Computed values

| Crystal | System | Method | Remark | Result |
|---|---|---|---|---|
| elementary step CH₂CHCHCH₂* + O* → CH₂CHCHCH* + OH* on Ru(10-15) | - | r²SCAN+rVV10//rev-vdW-DF2 | not checked against measurements | reaction energy for separately adsorbed reactants and products 0.64 eV |
| O-transfer step from adsorbed RhO₂ to the Rh(111) surface, RhO₂* → RhO* + O* | - | rev-vdW-DF2 | this method puts whole depositions too far uphill | reaction energy for separately adsorbed reactants and products 0.13 eV |
| O-transfer step from adsorbed MoOF to the Mo(321) surface, MoOF* → MoF* + O* | - | rev-vdW-DF2 | this method puts whole depositions too far uphill | reaction energy for separately adsorbed reactants and products -0.10 eV |
| amorphous SiO₂ with 4.1 OH/nm² | reaction O-H* + Ru(EtCp)2 → O-Ru(EtCp)* + EtCpH (Ru(EtCp)2 = bis(ethylcyclopentadienyl)ruthenium) at a full inhibitor layer of butyltrihydroxysilane (bound by Si(nBu)(OH)3 + H* → SiC4H11O2* + H2O; 2.8 per nm²), less one molecule per cell,, 1.45 nm² of surface per supercell | ωB97M-V//r²SCAN+rVV10 | not checked against measurements; one patch of a glass that a learned potential made; the separated products may be too high; the slab has a lower form | energy of the separated products relative to the separated reactants 1.37 eV |